When Ca6VS4O4 (space group I4/mmm) is calculated with BLYP, the magnetic moment is 0.07 μB per atom. We ran OFR2 on V6AlSn (space group Pm-3) and found that its magnetic moment is 0.28 μB per atom. We ran DFT-PBEsol on Zr2FeZn (space group Cmmm) and found that its magnetic moment is 0.10 μB per atom. When the NiPd₂(100) surface (space group C2/m) (9.8 Å slab) is calculated with hybrid DFT (HSE06), the magnetic moment is 0.60 μB per atom. When the FeSO₄(100) surface (space group Pmn2₁) (8.9 Å slab) is calculated with HISS (remark: not the ground state), the magnetic moment is 0.67 μB per atom. We ran hybrid DFT (HSE06) on the FeBaSi₃(100) surface (space group I4mm) (6.4 Å slab) and found that its magnetic moment is 0.49 μB per atom. We ran HSE12s on the FeCrSb₄(110) surface (space group P2/m) (8.3 Å slab) and found that its magnetic moment is 1.11 μB per atom. When the (101) surface of NdFe2Si2 (space group I4/mmm) (7.3 Å film) is calculated with DFT-PBEsol, the magnetic moment is 0.99 μB per atom. When SnMnCs₂Te₄ (space group Fddd) is calculated with hybrid DFT (HSE06), the magnetic moment is 0.62 μB per atom. We ran PBEsol+SOC on the CoLaGeN(100) surface (space group P4/nmm) (3.8 Å slab) and found that its magnetic moment is 0.20 μB per atom. We ran DFT-PBEsol on a slab cut parallel to the (001) plane of FeZr₂Sc (≈8-Å-thick layer with the outermost Fe substituted by Co, indices in the ordered crystal's lattice basis) and found that its magnetic moment is 0.07 μB per atom. When a slab cut parallel to the (101) plane of AlCr₄V (≈8 Å thick, Cr → Mn substitution at the outermost Cr sites) is calculated with DFT-PBEsol (remark: doubtful), the magnetic moment is 0.44 μB per atom. We ran MS0 on VFe2Pd6 (space group Fmmm) (remark: doubtful) and found that its magnetic moment is 0.65 μB per atom. We ran hybrid DFT (HSE06) on Cu₆Ag₆RuCo₃ (space group Pm) and found that its magnetic moment is 0.50 μB per atom. When the Ir₈Fe(100) surface (space group I4/mmm) (8.1 Å slab) is calculated with DFT-PBEsol, the magnetic moment is 0.22 μB per atom. We ran AM05 on InPtTi (space group P-62m) and found that its magnetic moment is 0.08 μB per atom. When Ni2P2O7 (space group C2/m) is calculated with DFT-PBEsol (remark: not the ground state), the magnetic moment is 0.36 μB per atom. We ran DFT-PBEsol on Cs2K2NiO4 (space group Cm) and found that its magnetic moment is 0.22 μB per atom. We ran hybrid DFT (HSE06) on the inverse trirutile V₂WO₆(001) surface (4.3 Å slab) and found that its magnetic moment is 0.44 μB per atom. When the Co₃Ru(11-20) surface (space group P-6m2) (3.8 Å slab) is calculated with hybrid DFT (HSE06), the magnetic moment is 1.86 μB per atom. When the Ni₅PdCo₂(11-20) surface (space group R3m) (5.0 Å slab) is calculated with DFT-PBEsol, the magnetic moment is 0.92 μB per atom. When a sheet of VOBr2 (space group Immm) (2 layers) is calculated with HSE06+D3(BJ), the magnetic moment is 0.25 μB per atom. We ran hybrid DFT (HSE06) on the ZnNi₂Mn(100) surface (space group I4/mmm) (7.5 Å slab) and found that its magnetic moment is 1.29 μB per atom. We ran r2SCAN+D3(BJ) on a sheet of MgVI4 (space group P2/m) (2 layers) and found that its magnetic moment is 0.50 μB per atom.